Computed values

DFT (LDA) predicts that Y3AuAl3Si2 (P-62m) has a N(E) within ~0.2 eV of E_F of 0.515 states/eV per atom. DFT-PBEsol predicts that the Au3In3Sn2 (110) surface (Pmm2) (film 4.8 angstroms in thickness) has a N(E) within ~0.2 eV of E_F of 0.423 states/eV per atom. r2SCAN+SOC predicts that the Au2GeSb (11-20) surface (R-3m) (film 5.9 angstroms in thickness) has a N(E) within ~0.2 eV of E_F of 0.505 states/eV per atom. OFR2 gives Au2CuZn4 (R-3m) a N(E) within ~0.2 eV of E_F of 0.274 states/eV per atom. mBEEF gives the CaPtGe (001) surface (P2_1/c) (film 3.5 angstroms in thickness) a N(E) within ~0.2 eV of E_F of 0.365 states/eV per atom. DFT-PBEsol gives the Sr3Bi2O (110) surface (Cmcm) (film 11.3 angstroms in thickness) (remark: doubtful) a N(E) within ~0.2 eV of E_F of 0.174 states/eV per atom. DFT (r2SCAN) predicts that Cs2TlMnCl6 (Fm-3m) has a N(E) within ~0.2 eV of E_F of 0.204 states/eV per atom, a spin polarisation in the vicinity of the Fermi level of 100 %, a Voigt–Reuss–Hill shear modulus of 9.08 GPa, an isotropic Young's modulus in the Voigt–Reuss–Hill (VRH) scheme of 24.15 GPa, a single-crystal elastic constant C11 of 37.39 GPa and a single-crystal elastic constant C12 of 16.69 GPa. WC gives the Ta4Co5 (100) surface (I4/mmm) (film 8.0 angstroms in thickness) a N(E) within ~0.2 eV of E_F of 0.997 states/eV per atom. hybrid DFT (HSE06) gives the La2AsTe (110) surface (P4/mmm) (film 6.3 angstroms in thickness) a N(E) within ~0.2 eV of E_F of 0.405 states/eV per atom. DFT (r2SCAN) gives the Mn2Te3 (10-11) surface (P6_3/mcm) (film 6.1 angstroms in thickness) a N(E) within ~0.2 eV of E_F of 0.474 states/eV per atom, a spin polarisation in the vicinity of the Fermi level of 10.77 % and a largest local magnetic moment (spin contribution) of 3.835 μ_B. DFT (r2SCAN) gives the Y6GaSn2 (10-10) surface (P-62m) (film 21.3 angstroms in thickness) a N(E) within ~0.2 eV of E_F of 1.290 states/eV per atom. DFT (r2SCAN) predicts that the HfZrCoSi2 (010) surface (C2/m) (film 3.8 angstroms in thickness) has a N(E) within ~0.2 eV of E_F of 0.957 states/eV per atom. DFT (r2SCAN) gives Rh2Au3Zn4 (P-3m1) a N(E) within ~0.2 eV of E_F of 0.246 states/eV per atom. DFT (r2SCAN) predicts that the CaMgAuAl (001) surface (C2/m) (film 15.1 angstroms in thickness) has a N(E) within ~0.2 eV of E_F of 0.439 states/eV per atom. hybrid DFT (HSE06) predicts that the TiNbMoCo (100) surface (Imm2) (film 11.1 angstroms in thickness) has a N(E) within ~0.2 eV of E_F of 0.683 states/eV per atom. PBEsol+D3(BJ)-ATM predicts that a (10-10) film of Sr6RhSb2 (about 8 Å thick (on the ordered crystal's own axes), with Ba for the outermost Sr) has a N(E) within ~0.2 eV of E_F of 0.609 states/eV per atom. AM05 predicts that the (010) surface of MgMnZn6 (Amm2) (8.3 Å film) has a N(E) within ~0.2 eV of E_F of 0.525 states/eV per atom, a spin polarisation in the vicinity of the Fermi level of -14.39 % and a largest local magnetic moment (spin contribution) of 2.661 μ_B. DFT (r2SCAN) predicts that Ir2Rh (Immm) has a N(E) within ~0.2 eV of E_F of 0.936 states/eV per atom and a mean magnitude of the group velocity on the Fermi surface of 5.721 10⁵ m/s. r2SCAN+SOC gives the (100) surface of BaMg2Ga6 (Immm) (8.6 Å film) (remark: doubtful) a N(E) within ~0.2 eV of E_F of 0.321 states/eV per atom. hybrid DFT (HSE06) gives the RuPd2NiGe2 (001) surface (P4_2/nmc) (film 6.4 angstroms in thickness) (remark: doubtful) a N(E) within ~0.2 eV of E_F of 0.626 states/eV per atom. DFT-PBEsol predicts that the (10-10) surface of HfN (P63/mmc) (8.1 Å film) (remark: doubtful) has a N(E) within ~0.2 eV of E_F of 0.347 states/eV per atom. HISS gives Nb3MoRu2 (Cmmm) a N(E) within ~0.2 eV of E_F of 0.331 states/eV per atom. DFT-PBEsol predicts that MgY2Ag (P4/mmm) has a N(E) within ~0.2 eV of E_F of 1.000 states/eV per atom, a mean magnitude of the group velocity on the Fermi surface of 2.630 10⁵ m/s, a Voigt–Reuss–Hill shear modulus of 28.17 GPa, an isotropic Young's modulus in the Voigt–Reuss–Hill (VRH) scheme of 72.13 GPa, a single-crystal elastic constant C11 of 84.41 GPa and a single-crystal elastic constant C12 of 48.70 GPa. GAM gives the Ti2Si (10-10) surface (P-62m) (film 11.8 angstroms in thickness) a N(E) within ~0.2 eV of E_F of 0.987 states/eV per atom. LDA (VWN) gives the NbPtAu (001) surface (Cmcm) (film 11.6 angstroms in thickness) a N(E) within ~0.2 eV of E_F of 0.893 states/eV per atom. vdW-DF-C09 gives an atomically thin sheet of Mo2ReS5Te (Cm) (layer number N = 1) a N(E) within ~0.2 eV of E_F of 0.441 states/eV per atom. DFT-PBEsol gives the Fe3Al2Ge (10-10) surface (P6_3/mmc) (film 12.6 angstroms in thickness) a N(E) within ~0.2 eV of E_F of 0.707 states/eV per atom, a spin polarisation in the vicinity of the Fermi level of -45.09 % and a largest local magnetic moment (spin contribution) of 2.143 μ_B. r2SCAN+rVV10 predicts that the Mg4In2N (110) surface (I4_1/amd) (film 7.7 angstroms in thickness) (remark: doubtful) has a N(E) within ~0.2 eV of E_F of 0.386 states/eV per atom. DFT-PBEsol gives a film with its surfaces parallel to the (10-10) planes of ScZr2N3 (≈11-Å-thick layer, film plane {211} in the underlying cubic frame, outermost N exchanged for P) a N(E) within ~0.2 eV of E_F of 0.420 states/eV per atom. hybrid DFT (HSE06) gives the Sc3AuAl2 (110) surface (P4/mmm) (film 9.6 angstroms in thickness) a N(E) within ~0.2 eV of E_F of 0.538 states/eV per atom. PBEsol+SOC gives the D019 Ni3In (10-10) surface (film 4.6 angstroms in thickness) a N(E) within ~0.2 eV of E_F of 1.313 states/eV per atom, a largest local magnetic moment (spin contribution) of 0.385 μ_B and a highest atom-resolved orbital moment m_L in absolute value of 0.038 μ_B. hybrid DFT (HSE06) predicts that Mg2Ru2P (P4/mbm) has a N(E) within ~0.2 eV of E_F of 0.226 states/eV per atom.